First-principles data

an N vacancy with added H near the interface of Si3N4 on the polar faces of Al0.25Ga0.75N, 1.4 Å into the amorphous Si3N4 from interface 2, the N face, (000-1), of Al0.25Ga0.75N against Si3N4 by r²SCAN (remark: one site in one model; the passivant doesn't stay bonded at the defect; its depth differs with its charge; not checked against measurements) => passivation reaction energy relative to H₂ molecules, with the Fermi level at Al₀.₂₅Ga₀.₇₅N midgap (negative if exothermic) -1.49 eV